Calculations on DyPoBr in #59 with r2SCAN+rVV10 yield a hole density of states mass of 0.76 m_e, an effective density of valence states at 300 K of 1.7e+19 per cm³ and a distance to the next valence band of 0.71 eV.

Calculations on NaNbOBr4 in #5 with r2SCAN+rVV10 yield a hole density of states mass of 8.2 m_e, an effective density of valence states at 300 K of 5.9e+20 per cm³ and a distance to the next valence band of 0.04 eV.